Simulation summary

1. Fe [Fm-3m], +3% biaxial strain in the (110) plane: PBE density of states within about 0.2 eV of the Fermi level 1.559 states/eV per atom, mean Fermi velocity 3.513 10⁵ m/s, spin polarisation near the Fermi level 23.52 %, largest spin moment on one atom 1.156 μB [experimental value: unstrained Fe (γ (fcc)): ordered moment = 0.7 μB (for Fe, precipitates in fcc copper, 1.5-4.6 K, neutron diffraction)]
2. orthorhombic NbW₆ [Fmmm], -1% axial strain in the [100] direction: LAK (remark: doubtful: the k-mesh, or the interpolation on it, may be too coarse) density of states within about 0.2 eV of the Fermi level 0.352 states/eV per atom
3. NbVSe4 [Cmmm]: LDA (remark: not the ground state) density of states within about 0.2 eV of the Fermi level 0.856 states/eV per atom, spin polarisation near the Fermi level 38.07 %, largest spin moment on one atom 1.120 μB
4. D022 TiAl₃ [I4/mmm], at 1.5 GPa: PBE density of states within about 0.2 eV of the Fermi level 0.426 states/eV per atom, mean Fermi velocity 4.677 10⁵ m/s
5. Nb2O3Se [P3m1]: PBE+D2 density of states within about 0.2 eV of the Fermi level 1.014 states/eV per atom
6. orthorhombic AlB₂N₂P [Imm2]: r2SCAN density of states within about 0.2 eV of the Fermi level 0.091 states/eV per atom
7. tetragonal CdSnSe₂ [P4mm]: PBEsol density of states within about 0.2 eV of the Fermi level 0.231 states/eV per atom, mean Fermi velocity 4.090 10⁵ m/s
8. orthorhombic Ti₃VSi₄ [Pmmm], +2.4% [100] uniaxial strain, lateral dimensions fixed: PBEsol density of states within about 0.2 eV of the Fermi level 0.668 states/eV per atom, uniaxial stress, positive in tension 5.293 GPa